Simulation summary

We ran HSE06 on r²SCAN geometries on O on As's site at the As core of the 30° Shockley partial in BAs [F-43m] (Burgers vector 1/6⟨112⟩, line along ⟨110⟩, glide plane (111), core structure: glide set, with its core atoms paired along the line, one defect per 13.5 Å of line) (remark: the same calculation in r2SCAN missed its lab check in Si; includes the potential of a charged line, which depends on the cell; an electronic state is unsure) and found that its segregation energy to the dislocation with E_F at VBM + 0.12 eV, sign chosen so that positive means attraction is 1.69 eV and its segregation energy to the dislocation with E_F at VBM + 1.16 eV, sign chosen so that positive means attraction is 2.89 eV.

When rupture of the B-O bond in the BSG cluster model BF₂-OSi(OH)₃ by HF with HCl (aq) (3 additional explicit water molecules, 1 M preassociated etchant, associative pathway) is calculated with r²SCAN-D4/SMD//B3LYP-D4 (remark: this method missed its lab check; the change with temperature is unreliable; rough, as its top isn't a saddle), the log10 of the Eyring rate constant per bond (s⁻¹) at 80 °C and 1 M preassociated etchant is 2.8.

When aluminum-site silicon complexed with aluminum-site titanium in wurtzite AlN [P6₃mc, hexagonal] (charge -1, spin 3/2, about C1 symmetry, nucleus: Al with 4 N at 1.85 to 1.91 Å, 5.24 Å from the atom with the most spin) is calculated with DD-PBE0 on HSE06 geometries (remark: the isotropic part lacks core polarization), the ²⁷Al isotropic hyperfine coupling constant is 18.2 MHz and the b(²⁷Al) = (A_∥ − A_iso)/2 is 0.82 MHz.

When gaseous InCl3(CO) (name: carbonyltrichloroindium) is calculated with binary-encounter-Bethe (BEB) theory on G0W0 levels//ωB97X-D3(BJ) (remark: not checked against measurements), the ionization rate constant K_iz for Maxwellian electrons at T_e = 2 eV is 2.8e-16 m³/s, the ionization rate constant K_iz for Maxwellian electrons at T_e = 3 eV is 2.8e-15 m³/s, the ionization rate constant K_iz for Maxwellian electrons at T_e = 5 eV is 2e-14 m³/s and the ionization rate constant K_iz for Maxwellian electrons at T_e = 10 eV is 1.1e-13 m³/s.